cyclo[C(CH₂CH₃)CH(O)CHCHCH]* + O* → cyclo[C(CHCH₃)CH(O)CHCHCH]* + OH* on Rh(100) by RPBE//rev-vdW-DF2 → E_TS − E_IS, with the reactants adsorbed separately as the initial state 0.86 eV
step in which adsorbed Ir(CH₂CHCH₂)₂ and adsorbed O react to give adsorbed Ir(CH₂CHCH₂)(CH₂CHCH) and adsorbed OH on Ir(100) by r2SCAN+rVV10//rev-vdW-DF2 (remark: the same calculation in rev-vdW-DF2 missed its lab check) → E_TS − E_IS, with the reactants adsorbed separately as the initial state 0.77 eV